Computed values

With PET-OMAD-S (machine-learned potential), we obtain for trigonal CaMg$_5$As$_4$ in P$\bar{3}$m1, No. 164 a C44 of 31.39 GPa, a Poisson's ratio from the Hill-averaged bulk and shear moduli of 0.263, a longitudinal acoustic velocity (polycrystalline average) of 5.105 km s⁻¹, a shear sound speed (polycrystalline) of 2.895 km s⁻¹ and a Θ$_D$ (elastic) of 342.4 K.
Calculations on rhombohedral ordered Cs$_{0.25}$Rb$_{0.75}$Au in R$\bar{3}$m, No. 166 with PET-OMat-S (machine-learned potential) yield a C44 of 7.03 GPa, a Poisson's ratio from the Hill-averaged bulk and shear moduli of 0.255, a longitudinal acoustic velocity (polycrystalline average) of 1.807 km s⁻¹, a shear sound speed (polycrystalline) of 1.036 km s⁻¹ and a Θ$_D$ (elastic) of 101.7 K.